First-principles data

formula & space group & case & functional & remark & result & experiment \\
\hline
IrKSe2 & R3m & - & DFT (LDA) & doubtful: it includes the strain energy of another functional's geometry & E_form -0.6 eV per atom & - \\
BiLu2Te & R-3m & - & DFT (r2SCAN) & - & mean density of states in a window of roughly ±0.2 eV centred on EF 0.392 states/eV per atom; mean carrier speed at the Fermi energy 6.697 10⁵ m/s & - \\
B1 indium monophosphide & - & -2.25% uniaxial deformation along [111], cell otherwise fixed & M06-SX & - & calculated E_gap 0.0 eV & unstrained InP (sphalerite, F-43m): band gap = 1.3 eV \\
AlTa & Cmcm & - & WC & - & calculated E_gap 0.0 eV & AlTa (phase not stated): band gap = 0 eV (metallic, no gap) \\
Mg3AuZn2 & P4/mmm & - & PET-MAD-S 1.6 (machine-learned potential) & without LO-TO splitting & highest Γ-point phonon frequency 276 cm⁻¹ & - \\
Al2TeS & R3m & - & DFT (LDA) & - & softest optical mode frequency at q = 0 (negative if unstable) 109.0 cm⁻¹ & - \\
Hg2Mg2Te3Se & Fmm2 & - & PET-MAD-S 1.6 (machine-learned potential) & - & E_form -0.7 eV per atom & - \\
Cs2AgRhF6 & Fm-3m & - & DFT-PBEsol & - & Poisson's ratio (Voigt–Reuss–Hill average) 0.358; polycrystalline longitudinal elastic wave velocity vl 3.570 km/s; isotropic aggregate VS 1.679 km/s; θD from elastic constants 219.2 K & - \\
Ti3Pt3Ge2Sn & I-4m2 & - & DFT (r2SCAN) & - & softest optical mode frequency at q = 0 (negative if unstable) 82.45 cm⁻¹ & - \\
Zn3CdMg2O6 & P3m1 & - & MACE-MPA-0 (machine-learned potential) & - & V/N 11 A^3/atom & - \\
RhNiP & F-43m & - & HSE12s & - & mean density of states in a window of roughly ±0.2 eV centred on EF 0.362 states/eV per atom; mean carrier speed at the Fermi energy 7.097 10⁵ m/s & - \\
AlKS2 & Ama2 & - & SG4 & - & static relative permittivity 11 & - \\
Al3Pd2Co & P4/mmm & - & DFT (LDA) & - & magnetic moment per atom 0.0 μB/atom & - \\
Ru3Zr2Hf & P4/mmm & - & optB88-vdW & doubtful: it includes the strain energy of another functional's geometry & E_form -0.7 eV per atom & - \\
Au5W & Cmmm & - & DFT-PBEsol & without LO-TO splitting & highest Γ-point phonon frequency 153 cm⁻¹ & - \\
CsPbSbBr6 & P312 & - & DFT (r2SCAN) & without LO-TO splitting & highest Γ-point phonon frequency 160 cm⁻¹ & - \\
Ti2GaC & R3m & - & hybrid DFT (HSE06) & - & softest optical mode frequency at q = 0 (negative if unstable) 117.3 cm⁻¹ & - \\
BaIn2O4 & P21/m & - & r2SCAN+D3(BJ) & doubtful: it includes the strain energy of another functional's geometry & E_form -2.2 eV per atom & - \\
Bi4Mg4Rb2KCs & I4mm & lattice fixed to that of CsKRb2Mg4Sb4 & RS-DDH & - & calculated E_gap 1.1 eV & - \\
B4PAsSb2 & Pmm2 & at 6 GPa & B3PW91 & - & calculated E_gap 1.3 eV & - \\
rocksalt chromium monocarbide & - & -0.8% (110) biaxial strain & DFT (LDA) & - & magnetic moment per atom 0.0 μB/atom & - \\
LiPbBi & P4/nmm & on the lattice of LiPbSb & DFT-PBEsol & - & mean NN distance 2.947 Å; average distance from the Bi site to its 9 nearest neighbors 3.098 Å & - \\
GeSi5N8 & F-43m & +1.6% uniaxial deformation along [111], cell otherwise fixed & GFN1-xTB (tight binding) & - & strain energy 3.477 meV atom⁻¹; σ_uniaxial (tensile > 0) 7.446 GPa & - \\
HfGe2 (hafnium digermanide) & P6_222 & - & DFT (r2SCAN) & - & density 10.20 g cm⁻³; mean NN distance 2.757 Å; unit-cell parameter a 5.103 Å; lattice parameter c 7.015 Å; average distance from the Hf site to its 10 nearest neighbors 2.876 Å & - \\
PdPtRhZr & Pmmm & - & MACE-MPA-0 (machine-learned potential) & - & E_form -0.9 eV per atom & - \\
LiKS & P-6m2 & - & PET-MAD-S 1.6+D3(BJ) (machine-learned potential) & - & second-order elastic constant C44 16.12 GPa; Poisson's ratio (Voigt–Reuss–Hill average) 0.213; polycrystalline longitudinal elastic wave velocity vl 5.516 km/s; isotropic aggregate VS 3.330 km/s; θD from elastic constants 388.9 K & - \\
MoRu7 & Fmm2 & - & TM & - & V/N 14 A^3/atom & - \\
TiIrCu2 & P4/nmm & - & DFT (LDA) & - & mean density of states in a window of roughly ±0.2 eV centred on EF 0.622 states/eV per atom & - \\
MgTe & P42/mnm & - & optB88-vdW & - & calculated E_gap 2.4 eV & MgTe (phase not stated): band gap = 3.5 eV (approximate value) \\
Pd (palladium) & Cmcm & - & BEEF-vdW & - & calculated E_gap 0.0 eV & Pd (Fm-3m): band gap = 0 eV (a metal, no gap) \\
Cu3AgNi & Imm2 & - & DFT (r2SCAN) & without LO-TO splitting & highest Γ-point phonon frequency 259 cm⁻¹ & - \\
MAX-phase GaMo2C & - & - & DFT (r2SCAN) & without LO-TO splitting & highest Γ-point phonon frequency 611 cm⁻¹ & - \\